[r2SCAN+rVV10] UMn6Sn6 [P6/mmm]: density = 8.43 g/cm³, energy above competing phases = 9 meV/atom, cohesive energy = 3.79 eV/atom, states at Fermi level = 0.60 per eV per atom